First-principles data

formula & case & method & remark & electronic reaction energy [eV] & reaction free energy with each gas at 1 bar (200 °C) [eV] & reaction free energy with each gas at 1 bar (300 °C) [eV] & reaction free energy with each gas at 1 bar (400 °C) [eV] \\
\hline
reaction Co(iPr-dad)2(g) + Al(CH3)3(g) → CoAl(s) + 5 CH3CCH(g) + 4 HCN(g) + 17/2 H2(g) & iPr-dad: 1,4-diisopropyl-1,4-diazabutadiene & rev-vdW-DF2 & this method missed its lab check, putting depositions too far uphill & 17.77 & 4.64 & 2.40 & 0.16 \\